First-principles data

H-terminated Si(100)-(2×1) (one H per dimer atom) vs. a-SiO2 (4.1 OH/nm²), initial uptake of MoCl5 after the inhibitor acetic acid (100 Pa; a layer with a one-molecule gap in each cell wherever it stays), partial pressure of the precursor: 10 Pa by transition-state theory on HSE06-D3(BJ)//r²SCAN+rVV10 (no better than guessing on published processes) (remark: r2SCAN+rVV10 missed its lab check on sticking probabilities; first steps on ideal surfaces, not a film's selectivity; one patch of a glass that a learned potential made; the slab has a lower form; this approach missed its lab check on selectivity) => log10 of the ratio of the uptake rate on H-terminated Si to that on SiO2 at 250 °C 4.4